Simulation summary

PBEsol on HSE06 geometries run on alpha-Al2O3 (R-3c), Cl on O's site next to La on Al's site, charge 0, spin 1/2, about C1 symmetry, nucleus: Al with 6 O at 1.85 to 2.11 Å, 2.95 Å from the atom with the most spin (remark: this charge is never the stable one) finished: ²⁷Al quadrupolar coupling constant = 6.99 MHz, site spin magnetisation (Voronoi-cell integration) = 0.136 electrons
r2SCAN on HSE06 geometries run on wurtzite aluminium nitride, Zr incorporated on the Al sublattice adjacent to Be incorporated on the Al sublattice (Zr_Al–Be_Al), charge +1, spin 1/2, about C1 symmetry, nucleus: N with 4 Al at 1.89 to 1.90 Å, 2.88 Å from the atom with the most spin finished: quadrupolar coupling constant CQ for nitrogen-14 = 0.27 MHz, site spin magnetisation (Voronoi-cell integration) = 0.052 electrons
hybrid DFT (HSE06) run on near-interface Zn_Al in an a-Al2O3/a-InGa3Zn2O8 stack, distance to interface 2 = 0.2 Å, in a-Al2O3, O coordination number 4 (remark: one site in one model; this method missed its lab check) finished: A_iso(17O) of the atom with the highest spin population, q = 0 = -80.8 MHz
rev-vdW-DF2 run on Pt_ad on free-standing ML GaS (remark: not checked against measurements) finished: binding energy of the free neutral atom to the sheet (positive if bound) = 3.75 eV
hybrid DFT (HSE06) run on V_O+NH defect near the interface of monoclinic-phase HfO2(001) on amorphous SiO2, z = 2.0 Å into amorphous SiO2, with z = 0 at interface 1 (remark: one site in one model; not checked against measurements) finished: passivation reaction energy (negative if exothermic) exchanging atoms with N2 molecules and H2 molecules (Fermi level at mid-gap of monoclinic HfO2) = -0.34 eV, passivation reaction energy (negative if exothermic) from NH3, releasing H2 (Fermi level at mid-gap of monoclinic HfO2) = 0.78 eV
harmonic transition-state theory on rev-vdW-DF2 run on the reaction NiCl2* → NiCl* + Cl* on Ni-terminated δ-Ni2Si(100) (axes b < a < c) precovered with 3.8 N(CH3)2 per nm², 1.05 nm² cell (remark: this method missed its lab check on clean surfaces' barriers; the layer rearranges into a higher form than its reference, and a lower one may exist; the surface itself rearranges) finished: log10 of the reverse reaction rate per site in s⁻¹ at unit coverages and 300 °C = 8.9
LAK on r2SCAN geometries run on CdTe (F-43m) with N replacing 6.25% of the Te atoms (9.0×10²⁰ cm⁻³), periodic doping, neutral charge state, lattice vectors held at pristine r2SCAN+rVV10 values, SOC off (remark: not checked against measurements) finished: shift with doping of the lowest-lying state of the split conduction band minimum (CBM) = -0.380 eV, Bloch spectral weight of the lowest-lying level of the split CB edge = 84 %, conduction band edge shift ΔEc on doping (second-lowest split level) = 1.483 eV, spectral weight of the second-lowest sublevel of the split CBM = 11 %
DFT (r2SCAN) run on zinc-blende GaAs (F-43m), Tc on Ga's site, charge 0 (remark: such values missed their lab check; one k-point can split like atoms by about 0.3 eV) finished: average change in arsenic 3d binding energy from its perfect-crystal value for 4 atoms 2.4 Å from the defect center (initial-state approximation) = -0.04 eV
rev-vdW-DF2 run on CH3CHI* on I-precovered Rh(111), 5.0 I nm⁻², surface cell area 1.01 nm² finished: shortest C–Rh bond length between adsorbate and surface = 2.02 Å, shortest I–Rh bond length between adsorbate and surface = 2.63 Å, C-H bond length of the adsorbed species = 1.10 Å, C–C bond distance in the adsorbate = 1.51 Å, C-I bond length of the adsorbed species = 2.31 Å
hybrid DFT (HSE06) run on hafnium zirconate (HfZrO4) (Pc), C incorporated on the O sublattice (C_O), O site, CN = 2 Hf + 2 Zr, ⟨d⟩ = 2.19 Å, M = 1 μB (q = -1) and 0 μB (q = -2) (remark: one charge is never the lowest (negative U); such values missed their lab check) finished: PL band width W(0 K) for electron capture by the -1 state = 0.51 eV
harmonic transition-state theory on r2SCAN+rVV10//rev-vdW-DF2 run on reaction Ir(MeCp)(cod)* + O* → Ir(cyclo[C(CH2)CHCHCHCH])(cod)* + OH* on Ir(100), cod: 1,5-cyclooctadiene (remark: the same calculation in rev-vdW-DF2 missed its lab check on barriers) finished: base-10 logarithm of the per-site forward rate constant in s⁻¹ at 200 °C and unit coverages = 8.8, base-10 logarithm of the per-site forward rate constant in s⁻¹ at 300 °C and unit coverages = 9.4, base-10 logarithm of the per-site forward rate constant in s⁻¹ at 400 °C and unit coverages = 9.8
HISS run on monoclinic hafnium(IV) oxide (P21/c), oxygen–hafnium divacancy (V_O–V_Hf), 3-coordinate O site, mean O–Hf bond length 2.08 Å, spin-only moments 0 μB (charge -2) and 1 μB (charge -3), charge -2 in a higher-lying local minimum (remark: such values missed their lab check) finished: Franck–Condon shift dFC in charge state -2, from the geometry of charge state -3 = 1.31 eV, Huang-Rhys parameter for charge state -2, from the relaxed geometry of charge state -3 = 43, effective phonon energy at charge -2, -2/-3 configuration coordinate = 26 meV, Franck–Condon shift dFC in charge state -3, from the geometry of charge state -2 = 1.21 eV, Huang-Rhys parameter for charge state -3, from the relaxed geometry of charge state -2 = 40, effective phonon energy at charge -3, -2/-3 configuration coordinate = 25 meV